At the HSE06 on r²SCAN geometries level, an O atom (bonded to 1 In and 2 Ga; 3.41 Å from the defect) at interstitial H (charge +1; as a hydroxyl; nearest metals Ga at 2.4 Å, Zn at 2.6 Å, Ga at 2.6 Å, In at 2.7 Å and In at 2.7 Å) in amorphous InGaZnO4 (cooled at 270 K/ps) (remark: such values missed their lab check; a learned potential made the glass) shows a C_Q (e²qQ/h) of ¹⁷O of 6.13 MHz.